DFT results

Ca3Rh4Sn13 (Pm-3n), Pb substituting for Sn (12-fold site), 1 in 26 by r²SCAN -> ΔE_sub -0.13 eV
Hf3ZrO8 (hafnium zirconium oxide) (Pmm2), Cl_{O} defect (site 6 of 6), 1 of 16 replaced by GGA-PBEsol (remark: doubtful: it includes the strain energy of another functional's geometry) -> ΔE_sub 5.16 eV
InScSi2O7 (C2), Sb_{Si} defect, 1 of 6 replaced by SevenNet-l3i5 (machine-learned potential) -> ΔE_sub 5.73 eV
FeNbO4 (iron niobium oxide) (Cmmm), N_{O} defect (next to 1 Fe and 2 Nb), 1 of 24 replaced by GGA-PBE -> ΔE_sub 3.94 eV
Ti4CN (I-4m2), B_{N} defect, 1 of 5 replaced by GGA-PBEsol -> ΔE_sub 3.97 eV
Ga5PAs4 (Cm), In_{Ga} defect (site 3 of 5), 1 of 15 replaced by r2SCAN+SOC (remark: doubtful: it includes the strain energy of another functional's geometry) -> ΔE_sub 0.32 eV
Ti2Ga intermetallic (P63/mmc), Ge_{Ga} defect, 1 of 12 replaced by GGA-PBEsol (remark: doubtful: it includes the strain energy of another functional's geometry) -> ΔE_sub -0.47 eV
GaAl (Pm), Cd substituting for Al (next to 8 Al and 4 Ga), 1 in 16 by r²SCAN -> ΔE_sub 0.53 eV
TiNbAl6 intermetallic (Cmmm), Mo_{Nb} defect, 1 of 4 replaced by GGA-PBEsol -> ΔE_sub 0.36 eV
cubic InAs (F-43m), P_{As} defect, 1 of 16 replaced by GGA-PBEsol (remark: doubtful: it includes the strain energy of another functional's geometry) -> ΔE_sub 0.07 eV
AlGa3N4 (aluminum gallium nitride) (P3m1), C_{N} defect (site 4 of 4), 1 of 16 replaced by r2SCAN+D3(BJ) -> ΔE_sub 3.71 eV
YScGaN3 (yttrium scandium gallium nitride) (P3m1), S_{N} defect (next to 3 Ga and 3 Y), (0001)-oriented, in-plane biaxial strain of -3%, 1 of 12 sites doped by MACE-MPA-0 (machine-learned potential) -> ΔE_sub 1.57 eV
M'-YTaO4 (P2/c), Zr substituting for Y, 1 in 4 by GGA-PBE -> ΔE_sub 2.49 eV
Ba2SnTiO6 (barium tin titanium oxide) (P4mm), Cl_{O} defect (next to 2 Sn), 1 of 24 replaced by SevenNet-l3i5 (machine-learned potential) -> ΔE_sub 3.38 eV
La2Si2O7 (P21/m), N_{O} defect (site 4 of 5), 1 of 28 replaced by r2SCAN+D3(BJ) (remark: doubtful: it includes the strain energy of another functional's geometry) -> ΔE_sub 5.54 eV
Li4Rh2HgSi (R3m), In substituting for Si, 1 in 4 by GGA-PBEsol (remark: doubtful: it includes the strain energy of another functional's geometry) -> ΔE_sub 0.77 eV
BaCu2As2 (barium copper arsenide) (I4/mmm), Pd_{Cu} defect, 1 of 10 replaced by LDA (remark: doubtful: it includes the strain energy of another functional's geometry) -> ΔE_sub -0.55 eV
MoSSe (P-6m2), Sb_{Mo} defect (next to 6 S), 1 of 8 replaced by vdW-DF-cx (remark: doubtful: it includes the strain energy of another functional's geometry) -> ΔE_sub 4.99 eV
InAlAsSb (P3m1), Ge substituting for Sb, 1 in 9 by LDA -> ΔE_sub 0.20 eV
PbSnF4 (lead tin fluoride) (C2221), Sb_{Sn} defect, 1 of 4 replaced by LDA (remark: doubtful: it includes the strain energy of another functional's geometry) -> ΔE_sub 2.13 eV
Cu2GeSe3 (Cm), Bi_{Ge} defect, 1 of 5 replaced by PET-OMat-S (machine-learned potential) -> ΔE_sub 0.38 eV
In4TeSe2S (P3m1), Sb_{Te} defect, 1 of 4 replaced by PBE+D3(BJ) -> ΔE_sub 1.17 eV
D019 AlTi3, In_{Al} defect, 1 of 6 replaced by LAK -> ΔE_sub 0.78 eV
B2 CdSr, Ba_{Sr} defect, 1 of 16 replaced by optB88-vdW (remark: doubtful: it includes the strain energy of another functional's geometry) -> ΔE_sub -0.03 eV